| Compound | Functional | Remark | Calculated slab gap [eV] |
|---|---|---|---|
| amorphous SiO2/largely crystalline HfO2 with an oxide layer of 10.9×10¹⁴ cations/cm², of which 50% are B and 50% are Sc | r2SCAN with HSE06's opening | a learned potential made the glass; this method failed its lab check | 5.115 |
| amorphous-SiO2/mostly crystalline HfO2 interface with an oxide layer of In and Zr in a 50:50 ratio | r2SCAN with HSE06's opening | a learned potential made the glass | 4.316 |
| amorphous-SiO2/mostly crystalline HfO2 interface with an oxide layer of Lu and Sc in a 75:25 ratio | r2SCAN with HSE06's opening | a learned potential made the glass | 4.895 |
| amorphous SiO2/largely crystalline HfO2 with an oxide layer of 50% Al and 50% Mg | r2SCAN with HSE06's opening | a learned potential made the glass | 4.909 |
| amorphous SiO2/largely crystalline HfO2 with an oxide layer of 75% Pm and 25% Pb | r2SCAN with HSE06's opening | a learned potential made the glass; 4f levels left out | 4.545 |
| amorphous-SiO2/mostly crystalline HfO2 interface with an oxide layer of Eu and Rb in a 50:50 ratio | r2SCAN with HSE06's opening | a learned potential made the glass; 4f levels left out | 4.490 |
| amorphous-SiO2/mostly crystalline HfO2 interface with an oxide layer of Sr and Ga in a 75:25 ratio | r2SCAN with HSE06's opening | a learned potential made the glass | 4.783 |
| amorphous-SiO2/mostly crystalline HfO2 interface with an oxide layer of Lu and Ca in a 75:25 ratio | r2SCAN with HSE06's opening | a learned potential made the glass | 4.879 |
| amorphous-SiO2/mostly crystalline HfO2 interface with an oxide layer of Al and Ce in a 75:25 ratio | r2SCAN with HSE06's opening | a learned potential made the glass | 2.729 |
| amorphous SiO2/largely crystalline HfO2 with an oxide layer of 50% Ac and 50% Ce, at 3.6×10¹⁴ cations/cm² | r2SCAN with HSE06's opening | a learned potential made the glass; this method failed its lab check | 2.979 |
| amorphous-SiO2/mostly crystalline HfO2 interface with an oxide layer of Sr and Ti in a 75:25 ratio | r2SCAN with HSE06's opening | a learned potential made the glass | 4.479 |
| amorphous SiO2/largely crystalline HfO2 with an oxide layer of 50% Ce and 50% Po | r2SCAN with HSE06's opening | a learned potential made the glass | 2.635 |
| amorphous-SiO2/mostly crystalline HfO2 interface with an oxide layer of Yb and Ba in a 75:25 ratio | r2SCAN with HSE06's opening | a learned potential made the glass; 4f levels left out | 4.801 |
| amorphous-SiO2/mostly crystalline HfO2 interface with an oxide layer of Ge and Lu in a 50:50 ratio | r2SCAN with HSE06's opening | a learned potential made the glass | 4.771 |
| amorphous SiO2/largely crystalline HfO2 with an oxide layer of 75% Ta and 25% Sc | r2SCAN with HSE06's opening | a learned potential made the glass | 4.776 |
| amorphous SiO2/largely crystalline HfO2 with an oxide layer of 50% Dy and 50% W | r2SCAN with HSE06's opening | a learned potential made the glass; 4f levels left out | 4.105 |
| amorphous SiO2/largely crystalline HfO2 with an oxide layer of 50% Al and 50% Bi | r2SCAN with HSE06's opening | a learned potential made the glass | 4.468 |
| amorphous SiO2/largely crystalline HfO2 with an oxide layer of 75% Li and 25% Al | r2SCAN with HSE06's opening | a learned potential made the glass | 4.957 |
| amorphous-SiO2/mostly crystalline HfO2 interface with an oxide layer of La and Nb in a 75:25 ratio | r2SCAN with HSE06's opening | a learned potential made the glass | 4.701 |
| amorphous-SiO2/mostly crystalline HfO2 interface with an oxide layer of Li and U in a 50:50 ratio | r2SCAN with HSE06's opening | a learned potential made the glass | 2.738 |
| amorphous-SiO2/mostly crystalline HfO2 interface with an oxide layer of Zr and Y in a 75:25 ratio | r2SCAN with HSE06's opening | a learned potential made the glass | 4.957 |
| amorphous-SiO2/mostly crystalline HfO2 interface with an oxide layer of Gd and Zr in a 75:25 ratio | r2SCAN with HSE06's opening | a learned potential made the glass; 4f levels left out | 5.067 |
| SiO2(amorphous)/HfO2(largely crystalline) with a layer of BiO_x containing 10.9×10¹⁴ cations/cm² | r2SCAN with HSE06's opening | a learned potential made the glass; this method failed its lab check | 3.928 |
| amorphous SiO2/largely crystalline HfO2 with an oxide layer of 75% Ba and 25% Tb | r2SCAN with HSE06's opening | a learned potential made the glass; 4f levels left out | 4.718 |
| amorphous-SiO2/mostly crystalline HfO2 interface with an oxide layer of Al and Dy in a 50:50 ratio | r2SCAN with HSE06's opening | a learned potential made the glass; 4f levels left out | 4.990 |
| amorphous SiO2/largely crystalline HfO2 with an oxide layer of 75% Li and 25% W | r2SCAN with HSE06's opening | a learned potential made the glass | 4.161 |
| SiO2(amorphous)/HfO2(largely crystalline) with a layer of BO_x containing 10.9×10¹⁴ cations/cm² | r2SCAN with HSE06's opening | a learned potential made the glass; this method failed its lab check | 4.918 |
| amorphous SiO2/largely crystalline HfO2 with an oxide layer of 3.6×10¹⁴ cations/cm², of which 50% are Yb and 50% are Zr | r2SCAN with HSE06's opening | a learned potential made the glass; this method failed its lab check; 4f levels left out | 5.144 |
| amorphous SiO2/largely crystalline HfO2 with an oxide layer of 75% Nb and 25% Y | r2SCAN with HSE06's opening | a learned potential made the glass | 4.328 |
| amorphous-SiO2/mostly crystalline HfO2 interface with an oxide layer of Ge and Pa in a 75:25 ratio | r2SCAN with HSE06's opening | a learned potential made the glass | 4.361 |
| amorphous-SiO2/mostly crystalline HfO2 interface with an oxide layer of Ba and Po in a 75:25 ratio | r2SCAN with HSE06's opening | a learned potential made the glass | 4.047 |
| amorphous SiO2/largely crystalline HfO2 with an oxide layer of 50% Dy and 50% La, at 3.6×10¹⁴ cations/cm² | r2SCAN with HSE06's opening | a learned potential made the glass; this method failed its lab check; 4f levels left out | 5.073 |